Relaxed structures from a DFT study of Co on Ga's site at the perfect basal screw dislocation in GaN (P63mc)

They can include metastable forms and reference structures, such as a clean host or a free molecule. Learned potentials proposed many of the starting structures, and made any amorphous part.

The defect in the dipole's cell (CoGa287N288, net moment 4 μB), relaxed in r2SCAN:
576
Lattice="16.6421 -15.5336 1.5917 16.5744 15.5336 -1.592 0 0 12.7345" pbc="T T T"
N 23.267 7.444 -0.688
Ga 10.366 8.083 -0.627
N 12.207 7.45 -0.476
Ga 21.43 8.092 -0.519
N 21.436 10.044 -0.496
Ga 12.209 10.669 -0.486
N 21.429 4.877 -0.408
Ga 12.22 5.5 -0.417
N 17.74 7.449 -0.424
Co 15.898 8.085 -0.397
N 15.894 10.038 -0.39
Ga 17.735 10.673 -0.392
N 15.904 4.861 -0.311
Ga 17.739 5.505 -0.325
N 17.734 12.628 -0.321
Ga 15.895 13.262 -0.295
N 12.205 2.263 -0.182
Ga 21.402 2.926 -0.247
N 17.724 2.273 -0.137
Ga 15.892 2.913 -0.145
N 15.928 -0.318 0.137
Ga 17.756 0.327 0.112
N 21.446 -0.32 0.203
Ga 12.241 0.318 0.182
N 3.86 2.274 0.209
Ga 29.743 2.912 0.196
N 17.768 -2.903 0.324
Ga 15.929 -2.268 0.299
Ga 23.252 0.35 0.275
N 12.245 -2.918 0.39
Ga 21.462 -2.271 0.419
N 10.43 -0.324 0.378
N 26 2.248 0.35
Ga 10.413 -2.268 0.532
N 23.298 -2.893 0.629
Ga 7.61 2.904 0.562
N 7.613 4.853 0.612
Ga 26.051 5.49 0.628
N 10.404 -5.499 0.653
Ga 23.309 -4.848 0.656
N 27.012 -5.499 0.941
Ga 6.7 -4.848 0.938
Ga 24.201 8.086 0.882
N 6.69 -2.893 0.965
Ga 24.217 2.904 1.031
N 24.221 4.853 0.981
Ga 9.444 5.49 0.965
N 9.431 7.443 0.951
Ga 27.021 -2.268 1.062
N 20.496 7.461 1.087
Ga 13.132 8.091 1.122
N 13.133 10.038 1.114
Ga 20.504 10.678 1.112
N 28.853 -2.918 1.205
Ga 4.854 -2.271 1.175
N 27.038 -0.324 1.217
N 9.393 2.248 1.244
N 13.149 4.863 1.199
Ga 20.499 5.512 1.185
N 14.969 7.468 1.201
Ga 18.653 8.094 1.172
N 18.664 10.043 1.187
Ga 14.971 10.675 1.2
Ga 6.644 0.35 1.318
N 18.664 4.87 1.274
Ga 14.984 5.51 1.263
N 14.973 12.625 1.282
Ga 18.658 13.267 1.278
N 4.838 -0.32 1.391
Ga 28.848 0.317 1.413
N 20.468 2.274 1.385
Ga 13.136 2.914 1.399
Ga 18.645 2.92 1.433
N 32.536 -0.32 1.458
Ga 1.148 0.327 1.482
N 14.968 2.27 1.462
N 15.002 -13.264 1.725
N 18.685 -0.316 1.73
Ga 15 0.321 1.711
Ga 20.51 0.339 1.745
Ga 18.679 -12.613 1.753
N 13.175 -0.323 1.788
N 28.812 2.262 1.778
Ga 4.794 2.926 1.841
N 18.698 -10.662 1.912
Ga 15.015 -10.031 1.921
N 15.008 -2.909 1.907
Ga 18.692 -2.266 1.908
Ga 26.985 2.907 1.944
N 13.18 -10.675 1.987
Ga 20.535 -10.021 1.999
N 15.008 -8.081 1.993
Ga 18.695 -7.439 2.009
N 18.698 -5.488 1.999
Ga 15.009 -4.859 1.994
N 20.53 -2.902 2.011
Ga 13.17 -2.272 1.955
N 24.295 -0.312 2.02
Ga 9.445 0.319 1.961
N 6.59 2.242 2.025
N 20.534 -8.072 2.095
Ga 13.168 -7.448 2.061
N 13.171 -5.499 2.075
Ga 20.538 -4.854 2.072
N 9.464 -8.091 2.234
N 9.463 -2.906 2.166
Ga 24.248 -2.256 2.232
N 26.996 4.851 2.18
Ga 6.663 5.49 2.193
Ga 24.236 -7.448 2.302
N 24.242 -5.493 2.27
Ga 9.472 -4.857 2.258
N 7.634 -5.493 2.507
Ga 26.08 -4.856 2.52
Ga 7.64 -2.256 2.546
N 23.266 7.444 2.495
N 26.071 -2.906 2.612
N 10.389 4.851 2.597
Ga 23.271 5.49 2.583
Ga 10.364 8.084 2.558
N 12.204 7.452 2.71
Ga 21.429 8.092 2.665
N 21.435 10.045 2.688
Ga 12.207 10.67 2.7
N 3.921 -2.902 2.766
Ga 29.777 -2.272 2.824
N 7.687 -0.312 2.758
Ga 26.053 0.319 2.817
N 23.197 2.242 2.752
Ga 10.378 2.908 2.833
N 21.429 4.877 2.775
Ga 12.22 5.502 2.767
N 17.738 7.458 2.774
Ga 15.901 8.095 2.787
N 15.9 10.044 2.788
Ga 17.739 10.681 2.788
Ga 21.402 2.926 2.936
N 15.904 4.868 2.869
Ga 17.741 5.508 2.859
N 17.735 12.631 2.862
Ga 15.896 13.266 2.889
N 2.077 -0.316 3.048
N 29.783 -0.323 2.99
Ga 3.901 0.339 3.032
N 12.205 2.264 3
N 17.723 2.275 3.047
Ga 15.892 2.917 3.037
Ga 31.608 0.321 3.067
N 17.757 -13.26 3.322
Ga 15.926 -12.619 3.332
N 15.928 -0.318 3.321
Ga 17.756 0.328 3.296
N 21.446 -0.32 3.386
Ga 12.241 0.318 3.365
N 3.86 2.275 3.392
Ga 29.743 2.912 3.379
N 15.938 -10.669 3.499
Ga 17.774 -10.026 3.51
N 17.768 -2.903 3.508
Ga 15.929 -2.268 3.483
Ga 23.252 0.35 3.459
N 26 2.248 3.534
N 21.463 -10.657 3.592
Ga 12.253 -10.034 3.602
N 17.771 -8.076 3.593
Ga 15.931 -7.443 3.584
N 15.934 -5.493 3.587
Ga 17.772 -4.854 3.582
N 12.245 -2.918 3.573
Ga 21.462 -2.271 3.603
N 10.43 -0.324 3.561
N 12.24 -8.084 3.66
Ga 21.465 -7.442 3.702
N 21.469 -5.489 3.681
Ga 12.244 -4.865 3.672
Ga 10.413 -2.268 3.716
Ga 7.61 2.904 3.746
Ga 10.399 -7.451 3.811
N 10.404 -5.499 3.837
Ga 23.308 -4.848 3.84
N 23.298 -2.893 3.813
N 7.613 4.853 3.795
Ga 26.051 5.49 3.812
N 23.302 -8.09 3.872
N 27.01 -5.498 4.126
Ga 6.7 -4.848 4.121
N 6.69 -2.893 4.148
Ga 9.444 5.49 4.149
N 9.43 7.443 4.136
Ga 24.201 8.086 4.066
Ga 27.02 -2.268 4.246
Ga 24.217 2.904 4.215
N 24.22 4.853 4.165
N 20.501 7.461 4.272
Ga 13.135 8.087 4.308
N 13.137 10.036 4.296
Ga 20.505 10.68 4.296
N 28.853 -2.917 4.39
Ga 4.854 -2.271 4.358
N 27.037 -0.324 4.4
N 9.393 2.248 4.427
N 13.147 4.861 4.382
Ga 14.982 5.505 4.449
Ga 20.501 5.513 4.369
N 14.975 7.455 4.379
Ga 18.662 8.096 4.359
N 18.664 10.046 4.37
Ga 14.974 10.676 4.38
Ga 6.644 0.35 4.502
N 18.664 4.872 4.456
N 14.974 12.626 4.465
Ga 18.659 13.268 4.462
N 4.838 -0.319 4.575
N 32.536 -0.318 4.642
Ga 28.848 0.317 4.597
N 14.968 2.271 4.644
N 20.468 2.275 4.568
Ga 13.135 2.913 4.582
Ga 18.645 2.922 4.616
Ga 1.148 0.328 4.666
N 15.002 -13.264 4.909
Ga 18.679 -12.612 4.936
N 18.685 -0.316 4.913
Ga 15 0.322 4.894
Ga 20.509 0.339 4.929
N 13.176 -0.323 4.971
N 28.812 2.262 4.961
Ga 4.794 2.926 5.024
N 18.698 -10.662 5.096
Ga 15.015 -10.031 5.105
N 15.008 -2.909 5.09
Ga 13.17 -2.272 5.138
Ga 18.692 -2.266 5.091
Ga 9.445 0.319 5.144
Ga 26.985 2.907 5.128
N 13.18 -10.675 5.17
Ga 20.535 -10.021 5.183
N 15.008 -8.081 5.176
Ga 13.168 -7.448 5.244
Ga 18.695 -7.439 5.192
N 18.698 -5.488 5.183
Ga 15.009 -4.859 5.177
N 20.53 -2.902 5.195
N 24.295 -0.312 5.203
N 6.59 2.242 5.209
N 20.534 -8.072 5.279
N 13.171 -5.499 5.259
Ga 20.538 -4.854 5.256
N 9.463 -2.906 5.349
N 9.464 -8.091 5.417
Ga 9.472 -4.857 5.441
Ga 24.248 -2.256 5.415
N 26.996 4.851 5.363
Ga 6.663 5.49 5.377
Ga 24.235 -7.448 5.486
N 24.241 -5.493 5.454
N 7.634 -5.493 5.691
Ga 26.079 -4.856 5.704
Ga 7.64 -2.256 5.729
N 23.269 7.444 5.679
Ga 10.366 8.083 5.742
N 26.071 -2.906 5.796
N 10.389 4.851 5.781
Ga 23.271 5.49 5.767
Ga 21.432 8.092 5.849
N 7.687 -0.312 5.941
N 23.198 2.242 5.935
N 12.207 7.451 5.894
N 21.436 10.045 5.872
Ga 12.21 10.668 5.882
N 3.922 -2.901 5.95
Ga 29.778 -2.272 6.008
Ga 26.053 0.319 6.001
Ga 10.378 2.908 6.017
N 21.429 4.877 5.959
Ga 12.22 5.5 5.951
Ga 17.74 5.509 6.042
N 17.739 7.459 5.957
Ga 15.899 8.093 5.969
N 15.9 10.042 5.969
Ga 17.739 10.681 5.971
N 17.735 12.632 6.046
Ga 21.402 2.926 6.12
N 15.905 4.865 6.053
Ga 15.896 13.266 6.072
N 2.077 -0.315 6.232
N 29.784 -0.323 6.174
Ga 3.901 0.339 6.216
N 12.204 2.263 6.184
N 17.723 2.275 6.23
Ga 15.892 2.916 6.221
Ga 31.608 0.322 6.251
N 17.757 -13.259 6.506
Ga 15.926 -12.619 6.515
N 15.928 -0.318 6.504
Ga 12.24 0.318 6.548
Ga 17.756 0.328 6.479
N 21.446 -0.32 6.57
Ga 23.252 0.35 6.643
N 3.86 2.275 6.576
Ga 29.743 2.912 6.563
N 15.938 -10.669 6.683
Ga 17.774 -10.025 6.693
N 17.768 -2.903 6.691
Ga 15.929 -2.268 6.666
N 10.43 -0.324 6.745
N 26 2.248 6.717
N 21.464 -10.657 6.776
Ga 12.253 -10.034 6.786
N 12.24 -8.084 6.843
N 17.771 -8.076 6.777
Ga 15.931 -7.443 6.768
N 15.934 -5.493 6.77
Ga 17.772 -4.854 6.766
N 12.245 -2.918 6.757
Ga 21.462 -2.271 6.786
Ga 21.465 -7.442 6.886
N 21.469 -5.489 6.864
Ga 12.244 -4.865 6.856
Ga 10.413 -2.268 6.9
Ga 7.61 2.904 6.93
Ga 10.399 -7.451 6.995
N 10.404 -5.499 7.02
Ga 23.308 -4.848 7.023
N 23.298 -2.893 6.997
N 7.613 4.853 6.979
Ga 26.051 5.49 6.996
N 23.302 -8.09 7.056
Ga 24.202 8.086 7.25
N 27.012 -5.499 7.309
Ga 6.701 -4.848 7.305
N 6.691 -2.893 7.332
N 24.221 4.853 7.349
Ga 9.444 5.49 7.333
N 9.432 7.443 7.32
Ga 27.021 -2.269 7.43
Ga 24.217 2.904 7.398
Ga 4.854 -2.27 7.542
N 20.502 7.462 7.455
Ga 13.137 8.086 7.493
Ga 18.663 8.096 7.541
N 13.138 10.035 7.479
Ga 20.505 10.68 7.48
N 28.853 -2.918 7.573
N 27.038 -0.324 7.584
N 9.393 2.248 7.611
N 13.148 4.86 7.566
N 18.664 4.872 7.639
Ga 14.983 5.504 7.633
Ga 20.501 5.513 7.553
N 14.977 7.454 7.559
N 18.664 10.046 7.554
Ga 14.975 10.676 7.562
N 14.974 12.625 7.647
Ga 18.659 13.268 7.645
Ga 6.645 0.351 7.685
N 4.838 -0.319 7.758
N 32.536 -0.318 7.825
Ga 1.148 0.328 7.849
Ga 28.848 0.317 7.781
N 14.968 2.27 7.828
N 20.468 2.275 7.752
Ga 13.136 2.912 7.766
Ga 18.646 2.922 7.8
N 15.002 -13.263 8.092
Ga 18.679 -12.612 8.12
N 18.686 -0.316 8.097
Ga 15 0.322 8.078
Ga 20.509 0.339 8.113
N 28.812 2.262 8.145
N 13.176 -0.323 8.155
Ga 4.794 2.926 8.208
N 18.698 -10.662 8.279
Ga 15.015 -10.031 8.288
N 15.008 -2.909 8.274
Ga 13.17 -2.272 8.322
Ga 18.692 -2.267 8.275
Ga 9.445 0.319 8.328
Ga 26.986 2.907 8.311
N 13.18 -10.674 8.354
Ga 20.535 -10.021 8.366
N 15.008 -8.081 8.36
Ga 13.168 -7.448 8.428
Ga 18.695 -7.439 8.376
N 13.171 -5.499 8.442
N 18.697 -5.488 8.366
Ga 15.009 -4.859 8.361
Ga 20.538 -4.854 8.44
N 20.53 -2.902 8.379
N 24.295 -0.313 8.387
N 6.59 2.243 8.393
N 20.534 -8.072 8.463
N 9.463 -2.906 8.533
N 26.996 4.851 8.547
N 9.465 -8.091 8.601
N 24.242 -5.493 8.637
Ga 9.472 -4.857 8.625
Ga 24.248 -2.256 8.599
Ga 6.663 5.489 8.56
Ga 24.236 -7.448 8.67
N 7.634 -5.493 8.875
Ga 26.08 -4.857 8.887
Ga 7.64 -2.256 8.913
N 23.269 7.444 8.863
Ga 10.367 8.083 8.926
N 26.071 -2.906 8.98
N 10.389 4.851 8.965
Ga 23.271 5.49 8.951
Ga 21.433 8.092 9.032
N 3.922 -2.901 9.133
N 7.688 -0.312 9.125
N 23.198 2.242 9.119
N 21.429 4.877 9.143
Ga 12.221 5.499 9.135
N 12.209 7.45 9.078
N 17.74 7.458 9.138
N 21.436 10.045 9.055
Ga 12.21 10.667 9.065
Ga 29.778 -2.272 9.191
Ga 26.053 0.319 9.185
Ga 10.378 2.907 9.201
N 15.906 4.863 9.237
Ga 17.741 5.509 9.225
Ga 15.902 8.094 9.152
N 15.9 10.043 9.153
Ga 17.738 10.681 9.155
N 17.735 12.632 9.229
Ga 21.402 2.926 9.304
Ga 15.895 13.264 9.256
N 2.077 -0.315 9.415
N 29.784 -0.323 9.357
Ga 3.901 0.339 9.399
Ga 31.608 0.321 9.435
N 12.204 2.262 9.367
N 17.724 2.273 9.414
Ga 15.892 2.914 9.405
N 17.757 -13.259 9.69
Ga 15.926 -12.619 9.699
N 15.928 -0.319 9.687
Ga 12.24 0.317 9.732
Ga 17.756 0.327 9.663
Ga 29.743 2.912 9.747
Ga 15.929 -2.268 9.85
N 21.446 -0.32 9.753
Ga 23.252 0.35 9.826
N 3.86 2.275 9.759
N 15.938 -10.669 9.867
Ga 17.774 -10.025 9.877
Ga 17.772 -4.854 9.949
N 12.246 -2.918 9.941
N 17.768 -2.903 9.875
N 10.43 -0.324 9.929
N 26.001 2.248 9.901
N 21.464 -10.657 9.96
Ga 12.253 -10.034 9.97
N 12.24 -8.084 10.027
N 17.771 -8.076 9.961
Ga 15.931 -7.443 9.952
N 15.933 -5.493 9.954
N 21.469 -5.489 10.048
Ga 12.244 -4.865 10.04
Ga 21.462 -2.271 9.97
Ga 21.465 -7.442 10.069
Ga 10.413 -2.269 10.083
Ga 7.61 2.904 10.113
N 23.302 -8.09 10.24
Ga 10.399 -7.451 10.179
N 10.404 -5.499 10.204
Ga 23.309 -4.848 10.207
N 23.298 -2.893 10.18
N 7.613 4.853 10.162
Ga 26.051 5.49 10.179
Ga 24.202 8.085 10.434
N 27.012 -5.499 10.492
Ga 6.7 -4.848 10.489
N 6.691 -2.893 10.515
N 24.221 4.853 10.532
Ga 9.444 5.49 10.516
N 9.431 7.443 10.502
Ga 27.021 -2.269 10.613
Ga 24.217 2.904 10.582
N 20.503 7.462 10.637
Ga 4.854 -2.271 10.726
Ga 20.5 5.513 10.736
N 14.985 7.445 10.737
Ga 13.141 8.085 10.679
Ga 18.661 8.098 10.722
N 13.137 10.032 10.663
N 18.663 10.047 10.738
Ga 14.973 10.667 10.75
Ga 20.504 10.68 10.664
N 28.854 -2.919 10.756
N 27.038 -0.325 10.768
N 9.393 2.248 10.795
N 13.147 4.858 10.751
N 18.664 4.87 10.822
Ga 14.983 5.501 10.818
N 14.974 12.621 10.832
Ga 18.658 13.266 10.83
N 4.838 -0.319 10.942
Ga 6.644 0.35 10.869
N 20.469 2.274 10.936
Ga 13.136 2.911 10.95
N 32.536 -0.319 11.009
Ga 1.148 0.327 11.033
Ga 28.849 0.317 10.965
N 14.968 2.269 11.012
Ga 18.646 2.92 10.983
N 15.002 -13.264 11.276
Ga 18.679 -12.612 11.304
N 13.175 -0.323 11.339
N 18.686 -0.317 11.28
Ga 15 0.321 11.262
Ga 20.51 0.339 11.296
N 28.812 2.262 11.329
Ga 4.794 2.926 11.391
N 13.18 -10.675 11.538
N 18.698 -10.662 11.463
Ga 15.015 -10.031 11.472
N 15.008 -8.081 11.544
Ga 15.009 -4.859 11.544
N 15.008 -2.909 11.458
Ga 13.17 -2.272 11.506
Ga 18.692 -2.267 11.459
Ga 9.445 0.319 11.512
Ga 26.986 2.907 11.495
Ga 20.535 -10.021 11.55
N 20.534 -8.072 11.646
Ga 13.168 -7.448 11.612
Ga 18.695 -7.439 11.56
N 13.171 -5.499 11.626
N 18.698 -5.488 11.55
Ga 20.538 -4.855 11.623
N 20.53 -2.902 11.562
N 24.295 -0.312 11.571
N 6.59 2.243 11.576
N 9.463 -2.906 11.717
N 26.996 4.851 11.731
Ga 6.663 5.489 11.744
N 9.464 -8.091 11.785
N 24.242 -5.493 11.821
Ga 9.472 -4.857 11.809
Ga 24.248 -2.256 11.782
Ga 24.236 -7.448 11.853
N 7.634 -5.493 12.058
Ga 26.08 -4.857 12.071
Ga 7.64 -2.256 12.097
N 10.389 4.851 12.149
Ga 23.271 5.49 12.134
N 26.071 -2.906 12.163
N 3.922 -2.901 12.317
N 7.687 -0.312 12.309
N 23.198 2.242 12.302
Ga 29.779 -2.273 12.375
Ga 26.053 0.319 12.368
Ga 10.378 2.908 12.384
N 29.784 -0.324 12.541
N 2.077 -0.317 12.599
Ga 3.901 0.339 12.583
Ga 31.608 0.321 12.619
N 17.757 -13.26 12.873
Ga 15.926 -12.619 12.883
N 15.938 -10.669 13.05
N 21.463 -10.657 13.143
Ga 17.774 -10.026 13.061
N 17.771 -8.076 13.144
Ga 15.931 -7.443 13.135
N 15.934 -5.493 13.138
Ga 17.772 -4.854 13.133
Ga 12.253 -10.034 13.153
N 12.24 -8.084 13.211
N 21.469 -5.489 13.232
Ga 12.244 -4.865 13.223
Ga 21.465 -7.442 13.253
N 23.302 -8.09 13.423
Ga 10.399 -7.451 13.362
